1. Cs4KMg3F12 [Im-3m]: r2SCAN states at the Fermi level per eV per atom of its element (F 2p) 1.41
2. rhombohedral Sr$_2$Ag$_{15}$Zn$_2$ [R$\bar{3}$m, rhombohedral]: r2SCAN states at the Fermi level per eV per atom of its element (Sr 4d) 0.48, states at the Fermi level per eV per atom of its element (Ag 4d) 0.041, states at the Fermi level per eV per atom of its element (Zn 3d) 0.004
3. MgIr2Zn3Si2 [P3m1]: r2SCAN states at the Fermi level per eV per atom of its element (Ir 5d) 0.21, states at the Fermi level per eV per atom of its element (Zn 3d) 0.006, states at the Fermi level per eV per atom of its element (Si 3p) 0.24
4. hexagonal ZrCoIn [P$\bar{6}$2m, hexagonal]: r2SCAN states at the Fermi level per eV per atom of its element (Zr 4d) 0.72, states at the Fermi level per eV per atom of its element (Co 3d) 0.72, states at the Fermi level per eV per atom of its element (In 5s) 0.016, states at the Fermi level per eV per atom of its element (In 5p) 0.39
5. Nb5ZnSb2 [I4/mcm]: r2SCAN states at the Fermi level per eV per atom of its element (Nb 4d) 0.82, states at the Fermi level per eV per atom of its element (Zn 3d) 0.025, states at the Fermi level per eV per atom of its element (Sb 5s) 0.014, states at the Fermi level per eV per atom of its element (Sb 5p) 0.13
6. ZrCrP [I4/mmm]: r2SCAN states at the Fermi level per eV per atom of its element (Zr 4d) 0.91, states at the Fermi level per eV per atom of its element (Cr 3d) 0.69, states at the Fermi level per eV per atom of its element (P 3p) 0.082
7. Zr2Si [I4/mmm]: r2SCAN states at the Fermi level per eV per atom of its element (Zr 4d) 0.69, states at the Fermi level per eV per atom of its element (Si 3p) 0.14
8. orthorhombic Ti$_5$FeRh$_6$ [Immm, orthorhombic]: r2SCAN states at the Fermi level per eV per atom of its element (Ti 3d) 0.73, states at the Fermi level per eV per atom of its element (Fe 3d) 0.53, states at the Fermi level per eV per atom of its element (Rh 4d) 0.28
9. YPd2Ga2 [I4/mmm]: r2SCAN states at the Fermi level per eV per atom of its element (Y 4d) 0.80, states at the Fermi level per eV per atom of its element (Pd 4d) 0.27, states at the Fermi level per eV per atom of its element (Ga 4s) 0.062, states at the Fermi level per eV per atom of its element (Ga 4p) 0.54
10. cubic LiCeNi$_4$ [F$\bar{4}$3m, cubic]: r2SCAN states at the Fermi level per eV per atom of its element (Ce 5d) 0.77, states at the Fermi level per eV per atom of its element (Ce 4f) 1.36, states at the Fermi level per eV per atom of its element (Ni 3d) 0.97
11. trigonal YMg$_2$Ga$_3$ [P$\bar{3}$m1, trigonal]: r2SCAN states at the Fermi level per eV per atom of its element (Y 4d) 0.62, states at the Fermi level per eV per atom of its element (Ga 4s) 0.10, states at the Fermi level per eV per atom of its element (Ga 4p) 0.44
12. SrPd3AgIn [P-6m2]: r2SCAN states at the Fermi level per eV per atom of its element (Sr 4d) 0.27, states at the Fermi level per eV per atom of its element (Pd 4d) 0.18, states at the Fermi level per eV per atom of its element (Ag 4d) 0.051, states at the Fermi level per eV per atom of its element (In 5s) 0.074, states at the Fermi level per eV per atom of its element (In 5p) 0.50